[B3LYP-D4/C-PCM with 12 explicit outer waters] [Fe(C6H4O2)(OH)(H2O)2]- in aqueous media, trigonal bipyramidal, quintet, ligand bound by 2 phenolic O; ligand, in any protonation state: catecholate: average bond distance between Fe and the ligand's phenolic O = 2.111 Å, average Fe–O(hydroxide) bond length = 1.990 Å, d_avg(Fe–OH₂) = 2.169 Å, number of hydrogen bonds donated to outer-sphere water molecules = 5, number of hydrogen bonds donated to the solute by outer-shell water molecules = 7